Within DFT (PBEsol), Mo9PtRuCu (P4mm) is found to have a density of 11.46 g/cm³, a mean distance to the nearest neighbour of 2.732 Å, a lattice constant a of 3.912 Å, a lattice constant c of 11.58 Å and a mean distance from the Ru site to its 12 nearest neighbours of 2.755 Å.

RuIr2VO8 (Cmm2) was studied in DFT (PBEsol), where its density of states within about 0.4 eV of the Fermi level equals 0.518 states/eV per atom, its spin polarisation near the Fermi level equals 16.74 % and its largest spin moment on one atom equals 0.613 μB.

Al$_{3}$PAs$_{2}$ (P3m1) (under biaxial strain of -1.2% in the (0001) plane) was studied in DFT (PBEsol), where its lowest optical phonon at the zone centre (negative if imaginary) equals 63.44 cm⁻¹ and its mean electronic relative permittivity equals 9.062.

In the lab, Ru (P63/mmc) shows a shear modulus of 172 GPa. In the lab, Ru (hcp, P63/mmc) shows a Young's modulus of 414 GPa (293 K, static). Within DFT (PBE), fcc Ru is found to have a density of states within about 0.2 eV of the Fermi level of 1.108 states/eV per atom, a mean Fermi velocity of 6.664 10⁵ m/s, a shear modulus (Hill average) of 190.0 GPa, a Young's modulus (Hill average) of 473.0 GPa, an elastic constant C11 of 476.9 GPa and an elastic constant C12 of 224.4 GPa.

Pt$_{3}$NiGeSi$_{3}$ (Pm) (+1% axial strain in the [001] direction) was studied in r2SCAN+rVV10, where its density of states within about 0.2 eV of the Fermi level equals 0.281 states/eV per atom.

Cd$_{3}$BeSe$_{3}$Te (P3m1) was studied in DFT (r2SCAN) (remark: without LO-TO splitting), where its highest zone-center phonon frequency equals 498 cm⁻¹.

Within PBE+D3(BJ), Ga$_{8}$Te$_{2}$Se$_{5}$S (P3m1) (-1.5% axial strain in the [11$\bar{2}$0] direction) is found to have a mean transverse strain of 0.334 %.

Pt$_{3}$Ni$_{4}$ (C2/m) (non-spin-polarized) was studied in DFT (PBE) (remark: doubtful), where its density of states within about 0.4 eV of the Fermi level equals 1.941 states/eV per atom.

ZnSnCl$_{6}$ (R$\bar{3}$) was studied in DFT (PBEsol), where its calculated smallest direct gap equals 1.657 eV.

In the lab, Hf3N4 (cubic Th3P4 type, I-43d) shows a band gap of 1.8 eV (nearly direct; spectroscopy combined with theory, soft X-ray spectroscopy). Hf3N4 (Fd-3m) was studied in PBE0@PBE, where its calculated smallest direct gap equals 2.804 eV.

Within SevenNet-0 (machine-learned potential), Ti$_{2}$VCN$_{2}$ (P$\bar{3}$m1) is found to have a volume of 10 Å³ per atom.

Sr$_{2}$TiSnO$_{6}$ (P4/mmm) (under an applied pressure of 9 GPa) was studied in DFT (PBEsol), where its change in volume equals -4.637 %.

Within DFT (PBEsol), Cs2TiCl3Br3 (R3m) (at 3 GPa) is found to have a change in volume of -14.43 %.

Within DFT (LDA), In2GaN3 (P3m1) (remark: doubtful: it includes the strain energy of another functional's geometry) is found to have a formation energy of -0.3 eV per atom.

MnCoAs (P4/nmm) was studied in PET-OMat-S (machine-learned potential), where its lowest optical phonon at the zone centre (negative if imaginary) equals 111.1 cm⁻¹.

Measurements on unstrained Si3N4 (c (cubic), Fd-3m) find a band gap of 4.8 eV. Within HSE06@PBE, beta-Si$_{3}$N$_{4}$ (P6$_{3}$/m) (+1% (0001) biaxial strain, out-of-plane dimension fixed) is found to have a calculated smallest direct gap of 6.046 eV.